DFT results

crystal	space group	method	net magnetic moment [μB per atom]
ordered PdGa$_{0.5}$Al$_{0.5}$	P2$_1$	DFT (r2SCAN)	0.00